Compound & Symmetry & Method & n$_o$(589 nm) & Refractive index along the c axis at 589 nm \\
\hline
Li2BeSiTe4 & I-4 & r2SCAN+rVV10 shifted to the HSE06 gap & 2.77 & 2.80 \\